Calculated properties

rev-vdW-DF2 predicts that Ti4GeSSe9 (Cm) has an atomic volume of 21.6 Å3/atom. MS-B86bl predicts that BaOsGeO6 (P312) (+2.4% shear strain between [1-100] and [11-20]) has a strain energy per atom of 1.458 meV atom⁻¹ and a shear component of the stress tensor of 1.307 GPa. LDA predicts that Cd4SSe2Te (R3m) has a mean density of states in a window of roughly ±0.2 eV centred on E_F of 0.208 states/eV per atom. HSE06 predicts that MgAuCl3 (R-3) has a formation energy per atom of -1.20 eV atom⁻¹. SevenNet-0 (machine-learned potential) gives ZrWO₄ (I4₁/amd, tetragonal) an arithmetic mean of the Voigt and Reuss shear moduli of 69.58 GPa, an E_Hill of 186.2 GPa, a ν (Hill average) of 0.338, a longitudinal wave speed c_L in a polycrystal of 5.818 km s⁻¹, a shear sound speed (polycrystalline) of 2.877 km s⁻¹ and an elastic Debye temperature θ_D of 430.2 K. PBEsol gives CaUSi₄ (C2/c, monoclinic) an atomic volume of 18.4 Å3/atom. PET-OMAD-S (machine-learned potential) gives Al₃B₄Sb₅As₂ (Imm2, orthorhombic) an atomic volume of 20.7 Å3/atom. HSE06 gives ordered Ba₀.₅Ca₀.₅Pb₂ (Pnma, orthorhombic) ((010) biaxial strain, ε = +3%) a computed band gap of 0.00 eV. r2SCAN gives SnC₉Si₂ (P4̄m2, tetragonal) (under uniaxial strain of +3.6% in the [110] direction) a unit-cell parameter a of 2.891 Å, a cell parameter along the c axis of 12.72 Å, a calculated density of 4.426 g/cc, an average nearest-neighbor distance of 1.747 Å, a minimum distance from C to its nearest neighbors of 1.656 Å and a longest C–neighbour distance in the first coordination sphere of 1.844 Å. PBEsol+U predicts that a sheet of chromium(III) oxychloride (uniaxial ΔL/L_0 = +1% along the in-plane direction orthogonal to a shortest lattice vector) has a largest atomic spin magnetic moment of 3.057 Bohr magnetons, a strain energy per atom of 1.046 meV atom⁻¹ and a uniaxial stress (tension positive) of 1.751 N/m. PET-OMat-S (machine-learned potential) gives FeNi₃S₄ (P4̄3m, cubic) a lowest q = 0 optical phonon frequency ν_opt (minus sign if imaginary) of 108.0 1/cm. MACE-MPA-0 (machine-learned potential) predicts that Pb3Si (Pmma) (remark: without LO-TO splitting) has a highest optical phonon frequency at Γ of 269 1/cm. HSE06 gives Ga₂AlP₂As (I4/mmm, tetragonal) (fixed In₂AlP₂As cell) a mean density of states in a window of roughly ±0.2 eV centred on E_F of 0.444 states/eV per atom. HSE06 predicts that Cd₃MnS₃Se (Amm2, orthorhombic) has a m_h* (harmonic average over directions) of 0.356 m0, a largest atomic spin magnetic moment of 4.480 Bohr magnetons and a median ħω of optical transitions of 6.754 eV. PBEsol gives MgZnSe2 (Aem2) (remark: doubtful: it relaxed to a cell whose proportions differ from the given one's by over 8%) a largest normal-mode wavenumber at the simulation cell's Brillouin-zone center of 300.1 1/cm and a ΔE relative to the I4̄2d configuration of 0.131 meV atom⁻¹. r2SCAN+rVV10 gives ScIrPdB2 (I-4m2) (on the lattice of ScIrCoB2) a computed band gap of 0.00 eV.